Computed values

| Formula | Space group | Functional | Formation energy from the elements [eV/atom] |
|---|---|---|---|
| Na3Y3HgO7 | R3 | HSE06 | -2.48 |